Simulation summary

crystal  symmetry  system  method  remark  result  expt.
ordered Cs0.5Rb0.5AuTeSe2  C2, no. 5  uniaxial [100] strain of -0.5%  GGA-PBEsol  doubtful  mean electronic relative permittivity 10.27; long-wavelength refractive index (mean over directions) 3.205  -
ordered Mg0.25Cd0.75S0.5Se0.5  R3m, no. 160  -  GGA-PBEsol  doubtful  mean electronic relative permittivity 6.407; long-wavelength refractive index (mean over directions) 2.531  -
NbLuO4  C2/m, no. 12  -  r²SCAN  -  mean electronic relative permittivity 4.055; long-wavelength refractive index (mean over directions) 2.014  -
Al3BP3As  Pmm2, no. 25  +0.75% (001) biaxial strain  GGA-PBEsol  doubtful  mean electronic relative permittivity 9.821; long-wavelength refractive index (mean over directions) 3.134  -
Ba4Sn2SeS7  P1  -  GGA-PBEsol  -  mean electronic relative permittivity 5.385; long-wavelength refractive index (mean over directions) 2.321  -
Rb2SeCl4IBr  I4mm  -1.2% biaxial strain in the (110) plane  GGA-PBEsol  -  mean electronic relative permittivity 4.427; long-wavelength refractive index (mean over directions) 2.104  -
Tl3YLa2S3TeSe2  P1, no. 1  -  GGA-PBEsol  -  mean electronic relative permittivity 8.243; long-wavelength refractive index (mean over directions) 2.871  -
rock-salt BaO  -  +2.4% (001) biaxial strain  EV93  -  mean electronic relative permittivity 3.988; long-wavelength refractive index (mean over directions) 1.997; birefringence (extraordinary less ordinary index) 0.033  unstrained BaO (Fm-3m): refractive index = 1.98 (at 589 nm, made by fusion); unstrained BaO (rocksalt, Fm-3m): electronic permittivity = 3.83
CaAl2S4  Cccm  -  GGA-PBEsol  -  mean electronic relative permittivity 5.226; long-wavelength refractive index (mean over directions) 2.286  -
Ag2H6N2IBr  Pm, no. 6  -  AM05  -  mean electronic relative permittivity 3.864; long-wavelength refractive index (mean over directions) 1.966  -
KNaLiVTe4  I-4  -  r²SCAN  doubtful  mean electronic relative permittivity 7.378; long-wavelength refractive index (mean over directions) 2.716  -
AlScCs2Te4  C2, no. 5  -  r²SCAN  -  mean electronic relative permittivity 4.325; long-wavelength refractive index (mean over directions) 2.080  -